* rhombohedral HgZn4Te5 in R3m: HSE06+D3 E_f -0.45 eV/atom
* monoclinic Cs4Te3S3 in P21/m, (210) face: r2SCAN+rVV10 E_surf 0.27 J/m2
* hexagonal Li2PdPt in P-6m2, spin-orbit: if heavy: the Boltzmann equation for a metal (on r2SCAN's electron-phonon coupling, with PBEsol's spin-orbit correction) ρph(300 K) from r2SCAN with any SOC correction 4.39 μΩ-cm, lowest principal value of ρe-ph at room temperature from r2SCAN with any correction for spin-orbit interaction 3.27 μΩ-cm, r2SCAN electrical resistivity anisotropy ratio (max/min, including any SOC correction) 4.26, electron λ_mfp (300 K, r2SCAN, any SOC correction applied) 28.2 nm, electron Drude lifetime τD at room temperature from r2SCAN, with spin–orbit correction if any 28.4 fs, r2SCAN square-wire resistivity ρ (w = 8 nm, T = 300 K, any SOC correction included) 7.7 μΩ-cm
* triclinic Ca2SnSiO4IBr in P-1: r2SCAN+rVV10 E_f -2.56 eV/atom
* tetragonal MgZnF4 in I-4m2: DFT (r2SCAN) magnetic moment 0.00 μB per atom
* tetragonal HfTe in P4/nmm: r2SCAN+D4 charge-current spin polarization Pj (majority spin positive) 0.00 %, √⟨v_F²⟩ 3.43 10⁵ m/s, plasma frequency along the a axis 2.78 eV, plasma frequency ωp along b 2.78 eV, c-axis plasma frequency 2.09 eV, smallest principal value of the plasma frequency tensor 2.09 eV
* orthorhombic HgTa3O7F3 in Amm2: a calculation of effective masses (r2SCAN on HSE06's structure, without spin-orbit coupling) splitting between the spin-up and spin-down conduction band minima 0.00 eV, energy of the next band above the CBM at the same k-point, relative to the CBM 1.71 eV, minimum VB1–VB2 splitting over states near the VBM 1.17 eV, hole effective mass in the lightest direction 1.16 m0, energy separation between the VBM and the opposite-spin valence band edge 0.00 eV, splitting between the top two valence bands at the VBM 1.40 eV
* cubic HgSe2 in Pa-3: r2SCAN+rVV10 E_f -0.07 eV/atom